Simulation summary

r2SCAN gives Na<sub>2</sub>GeBr<sub>4</sub> (Cmmm) (in the Na<sub>2</sub>SnBr<sub>4</sub> lattice) a mean distance to the nearest neighbour of 2.892 Å and a mean distance from the Ge site to its 6 nearest neighbours of 2.857 Å.
r2SCAN gives Y<sub>2</sub>BiO<sub>2</sub> (yttrium bismuth oxide) (I4/mmm) (+3% [100] uniaxial strain) (remark: doubtful: the k-mesh, or the interpolation on it, may be too coarse) an energy relative to the unstrained cell of 3.918 meV/atom and a uniaxial stress, positive in tension of 2.440 GPa.